Simulation summary

Crystal	Symmetry	Case	Functional	Remark	Result
InAs (F-43m) with Al on 6.25% of the In sites (1.1×10²¹ cm⁻³)	-	periodic array of neutral dopants, at the undoped r2SCAN+rVV10 lattice, no spin-orbit coupling	LAK on r2SCAN geometries	the same calculation in HSE06 missed its lab check	calculated shift in bandgap energy from the undoped to the doped crystal (host-like band edges) 0.049 eV
isolated neutral La–Bi atom pair	-	in the lowest electronic state located	scalar-relativistic r2SCAN	-	energy gap between the two lowest electronic configurations found at 0.9 Å 0.12 eV; energy gap between the two lowest electronic configurations found at 1 Å 0.69 eV; energy gap between the two lowest electronic configurations found at 1.2 Å 0.02 eV; energy gap between the two lowest electronic configurations found at 1.3 Å 0.37 eV; energy gap between the two lowest electronic configurations found at 1.4 Å 0.38 eV; energy gap between the two lowest electronic configurations found at 1.5 Å 0.15 eV
GaCl₃ adsorbate on dimerized Si₀.₅Ge₀.₅(100), 2×1 reconstruction, every dimer atom carrying exactly one H	-	0.82 intact molecules per nm²	r2SCAN+rVV10	one random arrangement of the alloy; at best metastable, as a reacted form is lower in r2SCAN+rVV10	shortest adsorbate–surface Ga–H distance 1.78 angstrom; maximum change in Ga–Cl bond length upon adsorption 0.048 angstrom
NiAs-type nickel bismuthide	P6₃/mmc	monocrystalline, zero surface specularity, mean over crystallographic orientations	PBEsol + a Boltzmann size-effect model	not checked against measurements; its bulk resistivity comes from a calculation that missed its lab check	resistivity at 295 K for a film thickness of 5 nm 18.4 μΩ·cm; resistivity at 295 K for a film thickness of 10 nm 14.1 μΩ·cm; resistivity at 295 K for a film thickness of 20 nm 11.8 μΩ·cm; resistivity at 295 K for a film thickness of 50 nm 10.4 μΩ·cm
hexagonal aluminum nitride (AlN)	P6₃mc	γ-line for a rigid shift of 1/3[1̄21̄0] on the (101̄0) plane, interplanar spacing at the slip plane 1.78 Å, 2% biaxial compressive strain in the slip plane	DFT-r2SCAN	-	magnitude of the slip vector 3.045 angstrom
adatom of H on the Se face on free-standing monolayer WSSe (Janus 2H)	-	-	DFT-HSE06	the same atoms are lower as another defect; such values missed their lab check	(1+/0) thermodynamic transition level above the valence band edge 0.89 eV; (1+/0) thermodynamic transition level below the conduction band edge 1.35 eV; charge-state transition energy E(+1/0) on the absolute vacuum scale -4.93 eV; (0/1-) thermodynamic transition level above the valence band edge 1.79 eV; (0/1-) thermodynamic transition level below the conduction band edge 0.45 eV; charge-state transition energy E(0/-1) on the absolute vacuum scale -4.03 eV
bare Ru(0001)	-	reaction Ru(EtCp)(NC4H4) → Ru(EtCp)* + NC4H4* (Ru(EtCp)(NC4H4) = (ethylcyclopentadienyl)(pyrrolyl)ruthenium) at a full inhibitor layer of bis(dimethylamino)dimethylsilane (bound by SiMe2(NMe2)2 → SiC6H17N2* + ½ H2; 1.9 per nm²), less one molecule per cell,, 1.57 nm² cell	r2SCAN+rVV10	an unconfirmed saddle	qB(reacting N, TS) from Bader charge analysis -1.21 e
reaction SnHI₃(g) → SnI₃(g) + H(g)	-	-	ωB97M-V//ωB97X-D3(BJ)	not checked against measurements	BDE(0 K) 2.69 eV
[CeCl(H₂O)₇]²⁺(aq) ⇌ [CeCl(OH)(H₂O)₆]⁺(aq) + H⁺(aq)	-	-	r2SCAN-D4/SMD//B3LYP-D4 with 12 explicit outer waters	the same calculation in ωB97M-V/SMD missed its lab check; the method's mean absolute error on like measurements is 2.6 log units; Ce's f orbital was held fixed, which can move it by several kJ/mol	acid dissociation exponent at 25 °C 6.9
clean NiSi(010) (Pnma setting, b the shortest axis)	-	Cl atom (in AlCl2; bonded to Al) of reacted AlMeCl2 (split into AlCl2 (on Ni and Si) and CH3 (on Si)), surface coverage 0.89 nm⁻²	PBEsol ΔSCF on r2SCAN+rVV10 geometries	its lab check passed, but had no case like this; the thin slab distorts; the surface is metastable, as it has a lower form; other products may be lower	Cl 2p3/2 core-level binding energy (CLBE, Fermi-level reference, aligned to one measured peak) 198.43 eV
gas-phase insertion TiCpCl3 + SiCl2 → Ti(SiCl3)CpCl2	-	-	ωB97X-D3(BJ)	-	distance between the Ti and Cl atoms of the reacting bond in the first reactant 2.21 angstrom; Ti–Cl Mayer bond order in the first reactant (reacting bond) 1.14; Ti partial charge in the first reactant (Hirshfeld scheme) 0.35 e
dissociation of adsorbed MoF₅ into adsorbed MoF₄ and F on Mo(321)	-	-	optB88-vdW//rev-vdW-DF2	the same calculation in rev-vdW-DF2 missed its lab check; it probably has a faster way to split	barrier height from the adsorbed reactant to the transition state 0.01 eV; saddle-point energy with respect to the gaseous reactant -4.79 eV